We ran PBEsol on HSE06 geometries on interstitial H (charge +1; 1.6 Å into the amorphous InGa3Zn2O8 from the interface; nearest its centre are H at 0.0 Å, O at 1.0 Å and O at 1.6 Å) in a stack of a-Al$_2$O$_3$/a-InGa$_3$Zn$_2$O$_8$ stack (remark: atoms' shifts narrowly missed their lab check; one small model of the interface) and found that its defect-induced chemical shift of the oxygen 1s binding energy (initial state, one atom, higher-valued of 2 environments at 3.3 Å from the defect centre) is 0.12 eV, its initial-state ΔBE(Ga 2p) due to the defect (single atom, lower ΔBE of 2 site types 3.4 Å from defect center) is 0.14 eV, its defect-induced chemical shift of the gallium 2p binding energy (initial state, one atom, higher-valued of 2 environments at 3.4 Å from the defect centre) is 0.40 eV and its defect-induced O 1s BE shift in the initial-state approximation (one atom, 3.4 Å from the defect center) is 0.19 eV. We ran r²SCAN+rVV10 on the reaction GeH3SiH3(g) + H* → SiH3* + GeH4(g) (exchange with a surface group; the molecule's Si atom gives one of its own H atoms to the leaving group, and takes the surface's) at a surface Ge atom on H-covered Ge(001)-2×1 (2.56 nm² cell) and found that its d(Si–Ge) at the TS (bond formed) is 3.28 Å, its d(Si–H) at the TS (bond formed) is 2.31 Å, its d(H–Ge) at the TS (bond formed) is 1.55 Å, its R(Si-Ge) in the transition-state geometry, bond broken is 3.45 Å, its R(Si-H) in the transition-state geometry, bond broken is 2.24 Å and its R(Ge-H) in the transition-state geometry, bond broken is 1.56 Å. We ran DD-PBE0 on HSE06 geometries on W on Hf's site in HfZrO4 (Pc) (polar orthorhombic phase, Hf and Zr in alternate (001) planes, charge -2, spin 1, about C1 symmetry, nucleus: O with 1 Hf at 2.10 Å, 1 W at 2.10 Å and 2 Zr at 2.14 to 2.20 Å, 2.1 Å from the atom with the most spin) (remark: this charge is never the stable one) and found that its ¹⁷O isotropic hyperfine coupling constant is 1.02 MHz, its uniaxial hyperfine constant b of the oxygen-17 nucleus (A∥ = a + 2b) is 2.28 MHz, its ¹⁷O C$_Q$ is -1.37 MHz and its Voronoi spin population of the atom is 0.050 electrons. We ran DD-PBE0 on HSE06 geometries on a complex of Y at the Al position and Sc at the Al position in wurtzite AlN (#186) (charge -1, spin 1/2, about C1 symmetry, nucleus: Al with 4 N at 1.83 to 1.91 Å, 3.13 Å from the atom with the most spin) and found that its ²⁷Al C$_Q$ is 3.76 MHz and its Voronoi spin population of the atom is 0.006 electrons. When the reaction H2* → 2 H* on Si-terminated tetragonal MoSi2(112) precovered with 8.1 Cl per nm² (1.24 nm² cell) is calculated with optB88-vdW//rev-vdW-DF2 (remark: the same calculation in rev-vdW-DF2 missed its lab check on clean surfaces' barriers; the surface itself rearranges; the layer rearranges into a lower form than its reference; the layer has a lower arrangement that the search missed; counts from the reactant's rearranged layer; may include a further rebuilding of the surface; DFT didn't follow the whole path), the activation barrier relative to the adsorbed reactant is 0.93 eV. We ran optB88-vdW//rev-vdW-DF2 on the reaction MoCp2Cl2* → Mo(cyclo[CCHCHCHCH])CpCl2* + H* on Mo(110) precovered with 1.7 (Cp) per nm² (A = 1.75 nm²) (remark: the same calculation in rev-vdW-DF2 missed its lab check on clean surfaces' barriers; the barrier may be too low, as DFT didn't follow the whole path; any barrier to entering the layer is left out) and found that its transition-state level on the energy profile, with the gas-phase reactant as zero is -2.16 eV. We ran HSE06 on a complex of Ge at the Ga position and Ca at the Ga position in β-Ga$_2$O$_3$ (#12) (charge +1, spin 1/2, on the Ga site with 4 O at a mean 1.84 Å and the Ga site with 6 O at a mean 2.00 Å, about C1 symmetry, nucleus: Ga with 6 O at 1.93 to 2.07 Å, 2.07 Å from the atom with the most spin) and found that its C$_Q$(⁶⁹Ga) is 14.8 MHz, its η$_{EFG}$ is 0.83, its Voronoi spin population of the atom is -0.005 electrons, its integrated s spin density inside the atomic PAW sphere is -0.003 electrons and its atomic p spin population ρ$_p$ (PAW sphere) is -0.005 electrons. When an O atom (neighbours Ga at 1.84 Å (which has 4 O), Zn at 2.00 Å (4 O), Zn at 2.07 Å (3 O), Zn at 2.28 Å (4 O); 2.63 Å from the defect) at interstitial H (charge -1; as H on metal; nearest metals Zn at 1.7 Å, Zn at 1.7 Å, In at 3.2 Å, In at 3.2 Å and Zn at 3.5 Å) in amorphous multicomponent oxide with In, Ga and Zn cations in a mole ratio of 2:1:2 is calculated with r2SCAN (remark: not checked against measurements; a learned potential made the glass; usually not the lowest form at this charge; without the cell's charged background, about 0.2 eV higher per unit of positive charge; with the core hole its sign may differ), the initial-state O 1s core-level binding energy shift relative to the O average in the defect-free film is -0.41 eV and the ΔE$_B$(O 1s, initial state) with respect to the same site in the defect-free cell is -0.46 eV. We ran optB88-vdW on rev-vdW-DF2 geometries on an ordered monolayer of the thiol C11H24S (R-SH → RS* + ½ H2, R = undecyl) on clean Ta(110) single-crystal surface (remark: not checked against measurements; a small difference, which magnifies errors) and found that its reaction energy per additional molecule as coverage goes from 3.72 to 4.35 nm⁻² (negative if favourable) is -3.6 eV and its reaction energy per additional molecule as coverage goes from 4.35 to 5.21 nm⁻² (negative if favourable) is -3.1 eV. When an O atom (bonded to 3 In and 1 Ga at 1.87 to 2.32 Å) in amorphous In-Ga-Zn oxide (In:Ga:Zn = 3:2:1) (defect-free, quenched sample 7) is calculated with LAK on r²SCAN geometries (remark: such values missed their lab check; a learned potential made the glass), the ¹⁷O C_Q is 4.14 MHz. We ran rev-vdW-DF2 on atomic H on RuAl(100), Al termination, precovered by 20.5 H per nm² (A = 1.07 nm²) (remark: this method missed its lab check on clean surfaces) and found that its E$_{form}$ (ref. H$_2$(g)) is -0.09 eV and its shift in adsorption energy vs. the clean surface (positive if weaker) is 0.11 eV. We ran transition-state theory on r²SCAN+rVV10 on the reaction GeH4(g) + Cl* → GeH3* + HCl(g) (exchange with a surface group; the two bonds swap partners) at a surface Sn atom next to Ge on Cl-covered Ge(001)-2×1 (surface supercell of 2.56 nm²) (remark: not checked against measurements) and found that its log10 of the number of barrier crossings per second per free site from the gas at 1 Torr, 300 °C is -8.6, its log10 of the number of barrier crossings per second per free site from the gas at 1 Torr, 400 °C is -6.8 and its log10 of the number of barrier crossings per second per free site from the gas at 1 Torr, 500 °C is -5.5. We ran HSE06 on Bi on As's site in α-As2Te3 (C2/m) (on the 4i site with 3 Te neighbours at a mean 2.67 Å) and found that its d$_{min}$(Bi–Te), q = 0 is 2.87 Å and its Bi displacement from the ideal lattice site, charge state 0 is 0.34 Å. When a Mo atom (in Cl2MoO; bonded to O and 2 Cl, and to 2 Rh of the surface) of reacted MoOCl4 (split into Cl2MoO (on Rh) and 2 × Cl (on Rh)) on bare Rh(111) (coverage 1.01 per nm²) is calculated with RPBE ΔSCF on r²SCAN+rVV10 geometries (remark: not checked against measurements; other products may be lower; less sure for a transition metal in a compound), the vacuum-referenced Mo 3d5/2 BE shift (WF of the adsorbate-free surface added) from Mo coordinated to O and 4 Cl in MoOCl$_4$ vapor is -5.41 eV. When Rh at the In position in bixbyite In$_2$O$_3$ (#206) (on In bonded to 6 O at 2.18 Å on average, magnetization 1 μB per cell at charge +1 and 0 μB per cell at charge 0) is calculated with HISS + one-dimensional multiphonon theory with HSE06 coupling (remark: the host also self-traps holes; such values missed their lab check badly, and real capture can be far faster), the hole trapping cross-section at 300 K, direct multiphonon mechanism, trap charge 0 before capture is 2.7e-18 cm². When Os at the Zn position in wurtzite ZnO (#186) (μ$_{tot}$(q = +2) = 2 μB, μ$_{tot}$(q = +1) = 3 μB, q = +2 in a metastable atomic configuration) is calculated with r2SCAN (remark: the spin is unsure; this method missed its lab check), the (+/2+) level relative to the valence band maximum is 1.25 eV and the (+/2+) level's depth below the conduction band minimum is 0.01 eV.